Computed values

Q: What does r²SCAN give for Pd4Cu5 [Immm] (remark: without LO-TO splitting)?
A: The ω_max(Γ) is 240 cm⁻¹.